Formula	Space group	Method	Remark	E_f [eV atom⁻¹]
wurtzite-derived beryllium silicon nitride	-	SCAN	doubtful: it includes the strain energy of another functional's geometry	-1.47
LiAg₅Sc₂Bi₄	C2/m	DFT-PBEsol	-	-0.21
Cs₂GeF₂Br₄	I4/mmm	DFT (r2SCAN)	-	-1.91
Ni6In2Sn3Sb	Pmm2	hybrid DFT (HSE06)	-	-0.26
TlBO₃	R3̄c	DFT (r2SCAN)	-	-1.73
InAl₅Se₅S	Cm	rev-vdW-DF2	-	-0.73
ZnAlGaSiAs₄	I4̄	DFT-PBEsol	-	-0.27
SnPb₄Se₅S	C2/m	DFT-PBEsol	-	-0.38
NaLiCa2In2F12	P3	DFT (LDA)	doubtful: it includes the strain energy of another functional's geometry	-3.41
Ca₂Ni₃O₈	C2/m	hybrid DFT (HSE06)	-	-1.51
CaLaZn	I4mm	r2SCAN+SOC	doubtful: it includes the strain energy of another functional's geometry	-0.19
Ti₆Bi₂N	P3̄m1	hybrid DFT (HSE06)	doubtful: it includes the strain energy of another functional's geometry	-0.58
In₃GaScAlP₆	C2	rSCAN	doubtful: it includes the strain energy of another functional's geometry	-0.57
MgCdZn₂Te₄	R3m	r2SCAN+D3(BJ)-ATM	doubtful: it includes the strain energy of another functional's geometry	-0.64
Zn₃CoTe₄O₁₂	P1̄	DFT (r2SCAN)	-	-1.22
HfZr₂MoC₄	C2/m	hybrid DFT (HSE06)	doubtful: it includes the strain energy of another functional's geometry	-0.74
Hf₂Ti₂SnS₁₀	C2/m	r2SCAN+rVV10+SOC	doubtful: it includes the strain energy of another functional's geometry	-1.48
Ga₂Al₅N₇	R3m	DFT (r2SCAN)	-	-1.38
Ba₂YInAg₂S₂Se₄	C2/m	DFT-PBEsol	-	-1.29
AgCu₂Zn₃	P4/mmm	hybrid DFT (HSE06)	doubtful: it includes the strain energy of another functional's geometry	-0.09
WMo2Al8	C2/m	mBEEF	doubtful: it includes the strain energy of another functional's geometry	-0.31
Y₄Ga₂O	P2₁/m	DFT (r2SCAN)	-	-1.36
CaPdGe	P2₁/c	DFT (r2SCAN)	-	-0.82
Mg₅CdSe₆	C2/m	DFT (r2SCAN)	-	-1.31